Simulation summary

crystal	system	theory	remark	result
OH-functionalized 4H-SiC(0001) with one group on each top-layer Si atom	reaction O-H* + RuCp2 → O-Ru(C5H5)* + CpH (RuCp2 = bis(cyclopentadienyl)ruthenium), slab cell with a surface area of 0.98 nm²	optB88-vdW//r²SCAN+rVV10	r2SCAN+rVV10 missed its lab check on barriers; a lower path may exist; on the hexagonally stacked one of this polytype's two terraces	activation barrier (from the adsorbed state) 2.71 eV; transition-state energy (relative to the separated reactants) 2.05 eV
bare Cu(110)	reaction Ru(tmm)(CO)3 → C7H5O3Ru* + H* (by C-H scission; Ru(tmm)(CO)3 = tricarbonyl(trimethylenemethane)ruthenium), 1.08 nm² cell	optB88-vdW//r²SCAN+rVV10	r2SCAN+rVV10 missed its lab check on barriers; a higher saddle may lie on the way; the adsorbed molecule has a nearly broken bond	activation barrier (from the adsorbed state) 1.16 eV
clean C54-TiSi₂(001)	reaction Ru(acac)3 → C15H20O6Ru* + H* (by C-H scission; Ru(acac)3 = tris(acetylacetonato)ruthenium), slab cell with a surface area of 1.57 nm²	rev-vdW-DF2//r²SCAN+rVV10	r2SCAN+rVV10 missed its lab check on barriers; crowded by its periodic images; other bonds change too; the adsorbed molecule has a nearly broken bond; the slab has a lower form	activation barrier (from the adsorbed state) 1.04 eV
clean NiAl(110) surface	reaction BuSH → SBu* + H* (by S-H scission; BuSH = butanethiol), slab cell with a surface area of 0.92 nm²	rev-vdW-DF2//r²SCAN+rVV10	r2SCAN+rVV10 missed its lab check on barriers; an unconfirmed saddle	activation barrier (from the adsorbed state) 0.24 eV; transition-state energy (relative to the separated reactants) -0.58 eV
bare (111) face of platinum	reaction C6H17N2Si* + H2O → SiMe2(NMe2)2 + OH* at a full inhibitor layer of bis(dimethylamino)dimethylsilane (bound by SiMe2(NMe2)2 → SiC6H17N2* + ½ H2; 1.2 per nm²), slab cell with a surface area of 1.67 nm²	rev-vdW-DF2//r²SCAN+rVV10	r2SCAN+rVV10 missed its lab check on layers' densities and losses	activation barrier (from the adsorbed state) 1.75 eV; transition-state energy (relative to the separated reactants) 1.29 eV; reaction energy (from the separated reactants to the adsorbed products) 0.47 eV; reaction energy (from the separated reactants to the separated products) 1.69 eV; desorption energy of the gaseous product 1.23 eV
OH-terminated a-MoO₃ (4.1 OH/nm²) as a model for molybdenum native oxide	reaction Ru(PhEt)(Et-chd) → C16H21Ru* + H* (by C-H scission; Ru(PhEt)(Et-chd) = (1-ethyl-1,4-cyclohexadiene)(ethylbenzene)ruthenium), slab cell with a surface area of 1.46 nm²	optB88-vdW//r²SCAN+rVV10	r2SCAN+rVV10 missed its lab check on barriers; a lower path may exist; from a constrained structure, not a true saddle; its electronic state is in doubt; one patch of a glass that a learned potential made	activation barrier (from the adsorbed state) 1.61 eV; transition-state energy (relative to the separated reactants) -0.77 eV
clean TiN(100) surface	reaction Ru(tmm)(CO)3 → Ru(tmm)(CO)2* + CO* (Ru(tmm)(CO)3 = tricarbonyl(trimethylenemethane)ruthenium) at a full inhibitor layer of 1,3-diisopropylimidazol-2-ylidene (bound by IiPr → C9H15N2* + ½ H2; 1.7 per nm²), slab cell with a surface area of 1.78 nm²	r²SCAN+rVV10	not checked against measurements; from a constrained structure, not a true saddle; its electronic state is in doubt	activation barrier (from the adsorbed state) 0.98 eV
H/Si₀.₅Ge₀.₅(100)-(2×1) (two H per dimer, one on each atom)	reaction Ge-H* + SiH3Cl → Ge-Cl* + SiH4, slab cell with a surface area of 1.22 nm²	HSE06-D3(BJ)//r²SCAN+rVV10	r2SCAN+rVV10 missed its lab check on barriers; one random arrangement of the alloy	activation barrier (from the adsorbed state) 1.61 eV; transition-state energy (relative to the separated reactants) 1.20 eV
bare (110) face of molybdenum	reaction C2H5S* → C2H5* + S* at a full inhibitor layer of diethyl disulfide (bound by Et2S2 → 2 C2H5S*; 2.6 per nm²), slab cell with a surface area of 1.54 nm²	RPBE//r²SCAN+rVV10	r2SCAN+rVV10 missed its lab check on layers' densities and losses	activation barrier 0.70 eV
clean c-TaN(100), distorted	reaction Ru(EtCp)(NC4H4) → Ru(NC4H4)* + EtCp* (Ru(EtCp)(NC4H4) = (ethylcyclopentadienyl)(pyrrolyl)ruthenium), slab cell with a surface area of 1.54 nm²	RPBE//r²SCAN+rVV10	r2SCAN+rVV10 missed its lab check on barriers; a higher saddle may lie on the way; a structure isn't fully relaxed; crowded by its periodic images; its electronic state is in doubt; the adsorbed molecule has a nearly broken bond; the ideal slab's distortion is peculiar to this cell	activation barrier (from the adsorbed state) 1.62 eV
bare (0001) face of cobalt	reaction Hf(NEtMe)4 → Hf(NEtMe)3* + NEtMe* (Hf(NEtMe)4 = tetrakis(ethylmethylamido)hafnium), slab cell with a surface area of 1.47 nm²	r²SCAN+rVV10	this method missed its lab check on barriers; from a constrained structure, not a true saddle	activation barrier (from the adsorbed state) 0.38 eV; transition-state energy (relative to the separated reactants) -2.22 eV
disordered RuO2 layer on Ru(0001), with 3.8 OH per nm² (a model of ruthenium's native oxide)	reaction C2H3O2* → C2H3O* + O* at a full inhibitor layer of acetic acid (bound by AcOH + OH* → C2H3O2* + H2O; 3.8 per nm²), 1.57 nm² cell	rev-vdW-DF2//r²SCAN+rVV10	r2SCAN+rVV10 missed its lab check on layers' densities and losses; a lower path may exist; its electronic state is in doubt; one patch of a glass that a learned potential made	activation barrier 1.95 eV
bare W(110)	reaction Hf(NMe2)4 → Hf(NMe2)3* + NMe2* (Hf(NMe2)4 = tetrakis(dimethylamido)hafnium) at a full inhibitor layer of (3-aminopropyl)triethoxysilane (bound by APTES → SiC7H18NO2* + C2H5O*; 1.3 per nm²), 1.48 nm² cell	rev-vdW-DF2//r²SCAN+rVV10	not checked against measurements; an unconfirmed saddle; its electronic state is in doubt; the reference layer relaxed to a lower form	activation barrier (from the adsorbed state) 2.94 eV
bare (111) face of rhodium	reaction [C5H14NSi]* + Ru(EtCp)2 → EtCp* + [C5H14NSi]Ru(EtCp)* (Ru(EtCp)2 = bis(ethylcyclopentadienyl)ruthenium) at a full inhibitor layer of (dimethylamino)trimethylsilane (bound by SiMe3(NMe2) → SiC5H14N* + ½ H2; 2.0 per nm²), slab cell with a surface area of 0.99 nm²	r²SCAN+rVV10	not checked against measurements; crowded by its periodic images; from a constrained structure, not a true saddle; r2SCAN+rVV10's magnetism here may be an artefact	activation barrier (from the adsorbed state) 6.17 eV
bare (0001) face of ruthenium	reaction C3H8ClSi* + H2O → SiMe3Cl + OH* at a full inhibitor layer of chlorotrimethylsilane (bound by SiMe3Cl → SiC3H8Cl* + ½ H2; 2.5 per nm²), slab cell with a surface area of 1.57 nm²	r²SCAN+rVV10	this method missed its lab check on layers' densities and losses; a barrierless path may exist; a higher saddle may lie on the way; includes a rearrangement of the surface; other bonds change too; some of the layer's molecules broke further as it was packed	activation barrier (from the adsorbed state) 0.38 eV
monoclinic HfO₂(001) (aminated, bridging NH₂: 3.8 nm⁻², bridging OH: 3.8 nm⁻²)	reaction Mo(CO)6 → MoC6O6* (in which its C bonds to the surface's O), slab cell with a surface area of 1.06 nm²	optB88-vdW//r²SCAN+rVV10	r2SCAN+rVV10 missed its lab check on barriers; the slab has a lower form	activation barrier (from the adsorbed state) 0.63 eV; transition-state energy (relative to the separated reactants) -0.03 eV
hydroxylated hexagonal La2O3(0001), with 10.0 OH per nm²	reaction Hf(NMe2)4 → Hf(NMe2)3* + NMe2* (Hf(NMe2)4 = tetrakis(dimethylamido)hafnium), 1.20 nm² cell	r²SCAN+rVV10	this method missed its lab check on barriers; a lower path may exist; includes a rearrangement of the surface; the slab has a lower form; the surface has many forms, and lower ones may exist	activation barrier (from the adsorbed state) 1.32 eV
(0001) surface of wurtzite CoO bearing 5.7 bridging OH groups per square nanometre, representing cobalt native oxide	reaction Mo(PhEt)2 → C16H19Mo* + H* (by C-H scission; Mo(PhEt)2 = bis(ethylbenzene)molybdenum), slab cell with a surface area of 1.40 nm²	optB88-vdW//r²SCAN+rVV10	r2SCAN+rVV10 missed its lab check on barriers; a lower path may exist; a spin crossing wasn't calculated; a structure isn't fully relaxed; this method nearly closes the oxide's gap	activation barrier (from the adsorbed state) 1.62 eV; transition-state energy (relative to the separated reactants) 0.39 eV
hydroxylated m-ZrO₂(-111) surface (4.5 bridging OH/nm²)	reaction O-H* + Mo(cht)(CO)3 → O-Mo(CO)3(cht·H)* (Mo(cht)(CO)3 = tricarbonyl(cycloheptatriene)molybdenum), slab cell with a surface area of 1.33 nm²	optB88-vdW//r²SCAN+rVV10	r2SCAN+rVV10 missed its lab check on barriers; a lower, reacted state exists; includes a rearrangement of the surface	activation barrier (from the adsorbed state) 0.62 eV
germanium (100) surface, 2×1 dimer reconstruction, with one hydrogen atom on each dimer atom	reaction Mo(CO)6 → Mo(CO)5* + CO, slab cell with a surface area of 1.28 nm²	optB88-vdW//r²SCAN+rVV10	r2SCAN+rVV10 missed its lab check on barriers	activation barrier (from the adsorbed state) 1.30 eV; transition-state energy (relative to the separated reactants) 0.76 eV
(0001) face of beta-Si₃N₄ carrying 6.0 silicon-hydrogen bonds and 6.0 NH groups per square nanometre	reaction N-H* + Ru(tmm)(CO)3 → N-Ru(CO)3(tmm·H)* (Ru(tmm)(CO)3 = tricarbonyl(trimethylenemethane)ruthenium), slab cell with a surface area of 1.50 nm²	ωB97M-V//r²SCAN+rVV10	r2SCAN+rVV10 missed its lab check on barriers	activation barrier (from the adsorbed state) 2.93 eV; transition-state energy (relative to the separated reactants) 2.34 eV
hydroxylated rutile SnO₂(110) (4.7 terminal and 4.7 bridging OH per nm²)	reaction Mo(CO)6 → Mo(CO)5* + CO, slab cell with a surface area of 1.29 nm²	optB88-vdW//r²SCAN+rVV10	r2SCAN+rVV10 missed its lab check on barriers; sensitive to the slab's thickness	activation barrier (from the adsorbed state) 1.16 eV; transition-state energy (relative to the separated reactants) 0.65 eV
OH-terminated amorphous SiO₂ (4.1 OH nm⁻²)	reaction O-H* + Ni(dmap)2 → O-Ni(dmap)* + Hdmap (Ni(dmap)2 = bis(1-dimethylamino-2-propoxo)nickel) at a full inhibitor layer of (dimethylamino)trimethylsilane (bound by SiMe3(NMe2) + H* → SiC3H9* + C2H7N; 2.8 per nm²), slab cell with a surface area of 1.45 nm²	rev-vdW-DF2//r²SCAN+rVV10	not checked against measurements; crowded by its periodic images; from a constrained structure, not a true saddle; its electronic state is in doubt; one patch of a glass that a learned potential made; the slab has a lower form	activation barrier (from the adsorbed state) 3.55 eV
Si(100)-(2×1), with one NH2 and one H on each dimer, and every NH2 on the same side of the row	reaction Si-H* + RuCp2 → Si-Ru(C5H5)* + CpH (RuCp2 = bis(cyclopentadienyl)ruthenium), 1.18 nm² cell	optB88-vdW//r²SCAN+rVV10	r2SCAN+rVV10 missed its lab check on barriers	activation barrier (from the adsorbed state) 2.11 eV; transition-state energy (relative to the separated reactants) 1.33 eV